Within r²SCAN shifted to the HSE06 gap, ScCuLa₂S₅ in Cmc2₁, #36 is found to have a refractive index at 589 nm (along a) of 2.77, a refractive index at 589 nm (along b) of 3.04 and a refractive index at 589 nm (along c) of 2.85.
Within r²SCAN+U shifted to the HSE06 gap, Tl2BiFeO6 in C2/c is found to have a refractive index at 589 nm (at 29° from a) of 2.66, a refractive index at 589 nm (at 34° from c) of 2.82 and a refractive index at 589 nm (along b) of 2.91.
NpNiBaO₆ in C2, #5 was studied in r²SCAN+U shifted to the HSE06 gap, where its refractive index at 589 nm (at 14° from c) equals 2.15, its refractive index at 589 nm (at 16° from a) equals 2.43 and its refractive index at 589 nm (at 3° from b) equals 2.46.
CaCrSi2O6 in Pbca was studied in r²SCAN+U shifted to the HSE06 gap, where its refractive index at 589 nm (along a) equals 1.70, its refractive index at 589 nm (along b) equals 1.70 and its refractive index at 589 nm (along c) equals 1.68.
Within r²SCAN shifted to the HSE06 gap, TaCrMg₂N₄ in P2/m, #10 is found to have a refractive index at 589 nm (perpendicular to the ab plane) of 2.87, a refractive index at 589 nm (along a) of 3.42 and a refractive index at 589 nm (along b) of 3.45.
CrLiS₂ in P3̄m1, #164 was studied in r²SCAN shifted to the HSE06 gap, where its refractive index at 589 nm (across c) equals 3.07 and its refractive index at 589 nm (along c) equals 2.77.
Within r²SCAN+U shifted to the HSE06 gap, Rb8Ni3O8 in C2/m is found to have a refractive index at 589 nm (along b) of 1.62, a refractive index at 589 nm (at 43° from a) of 1.82 and a refractive index at 589 nm (at 26° from c) of 1.95.
Within r²SCAN+rVV10 shifted to the HSE06 gap, InAu₂CuO₆ in C2/c, #15 is found to have a refractive index at 589 nm (at 5° from c) of 2.66, a refractive index at 589 nm (along b) of 3.38 and a refractive index at 589 nm (nearly perpendicular to the bc plane) of 3.61.